{"formula": "Ba2CaS3", "sg": "Immm", "xc": "GLLB-SC", "calculated electronic band gap [eV]": 4.47}
{"formula": "Ba₂CuZn", "sg": "R3m", "case": "4.5 GPa", "xc": "DFT-r2SCAN", "N(E) within ~0.2 eV of EF [states/eV per atom]": 0.775, "avg. Fermi velocity vF [10⁵ m/s]": 3.701}
{"formula": "Ni₂YZn", "sg": "P6₃/mmc", "xc": "SevenNet-0 (machine-learned potential)", "C44 [GPa]": 36.50, "Poisson's ratio (Voigt–Reuss–Hill average)": 0.369, "aggregate compressional wave velocity VP [km/s]": 4.462, "transverse wave speed cT in a polycrystalline solid [km/s]": 2.030, "Debye temperature ΘD from the average sound velocity [K]": 268.8}
{"formula": "C₂O₆SrZn", "sg": "R3̄", "case": "(101̄0) biaxial strain, ε∥ = +1.5%, ε⊥ = 0", "xc": "SevenNet-l3i5+D3(BJ) (machine-learned potential)", "energy relative to the unstrained structure [meV per atom]": 2.979, "half-trace of the in-plane stress tensor (compression negative) [GPa]": 2.598}